At the vdW-DF2 level, bis(N,N'-diisopropylacetamidinato)manganese adsorbed on bare Cu(111) (0.67 intact molecules per nm²) (remark: partly dissociated, with a bond stretched by over 18%) shows a shortest Mn(adsorbate)-Cu(surface) bond length of 2.76 Å.